Pd15InBi4 [P4/mmm, no. 123] by r2SCAN meta-GGA => states at the Fermi level per eV per atom of its element (Pd 4d) 0.45, states at the Fermi level per eV per atom of its element (In 5s) 0.064, states at the Fermi level per eV per atom of its element (In 5p) 0.19, states at the Fermi level per eV per atom of its element (Bi 6s) 0.053, states at the Fermi level per eV per atom of its element (Bi 6p) 0.86
Na3Cr2P3S12 [P21/c, no. 14] by r2SCAN meta-GGA => electron mass (at 28° from [101]) 6.7 m_e, electron mass (along b) 12 m_e
Ba2AlSe4 [P21/c, no. 14] by r²SCAN+rVV10 => nearest neighbours (Al–Se) 2.33 Å, nearest neighbours (Se–Se) 2.39 Å, nearest neighbours (Ba–Se) 3.23 Å
Zr3Ni4Al2 [C2/m] by r2SCAN meta-GGA => bulk modulus 144 GPa